Calculated properties

With HSE06, we obtain for a (10-11)-oriented surface of MgPdO3 (R3c, #161) (O termination above Pd, O and Mg, from the bulk band edges) an electron affinity of 5.12 eV. Calculations on a (110)-oriented surface of ZnAl2Se4 (zinc aluminum selenide) (I-4, #82) (a half layer of AlSe2 termination above ZnAlSe2, from the bulk band edges) with r2SCAN yield an electron affinity of 4.07 eV. With r2SCAN, we obtain for a (11-20)-oriented surface of Sm3MnAlS7 (P6_3, #173) (Sm termination above SmS2, from the bulk band edges) (remark: 4f levels left out) an electron affinity of 2.16 eV. Calculations on the (11-1) surface of CuZn2(AsO4)2 (P-1) (ending in O over O and ZnO, from the bulk band edges) with r2SCAN yield an electron affinity of 6.61 eV. With r2SCAN+rVV10, we obtain for a (10-1)-oriented surface of Sr2SnGeTe4 (P2/m, #10) (SrGeTe2 termination above Te, from the bulk band edges) an electron affinity of 3.01 eV. With HSE06, we obtain for a (111)-oriented surface of B20 RuGe (Ge termination above 3 Ru, from the bulk band edges) an electron affinity of 4.36 eV. Calculations on a (111)-oriented surface of MgSnF4 (P-1, #2) (SnF termination above F, from the bulk band edges) with HSE06 yield an electron affinity of 1.74 eV. Calculations on a (001)-oriented surface of Cd2TeSe (P-4m2, #115) (a half layer of Cd termination above Te, from the bulk band edges) with r2SCAN+rVV10 yield an electron affinity of 4.44 eV. With HSE06, we obtain for a (111)-oriented surface of double perovskite Ba2TmNbO6 (a half layer of Tm termination above BaO3, from the bulk band edges) (remark: 4f levels left out) an electron affinity of -0.66 eV. With HSE06, we obtain for the (010) surface of wolframite-type ScTaO4 (P2/c) (ending in 2 O over Sc, from the bulk band edges) an electron affinity of 2.28 eV. Calculations on a (110)-oriented surface of LiO3 (lithium ozonide) (Imm2, #44) (O termination above LiO, from the bulk band edges) with r2SCAN yield an electron affinity of 4.92 eV. Calculations on the (100) surface of K2AlF5 (P4/mmm) (ending in half a plane of K over 2 F, from the bulk band edges) with r2SCAN yield an electron affinity of -1.39 eV.